compound	system	theory	remark	shortest Cl-W distance [Å]	Bader charge of the Cl solute [e]	expansion normal to the boundary, relative to the clean one [Å]
Cl segregated to the Σ17 (530)[001] symmetrical tilt grain boundary in body-centered cubic W	replacing W, 3.42 solute atoms per nm²	r2SCAN	the solute changed the boundary's structure	2.42	-0.85	0.03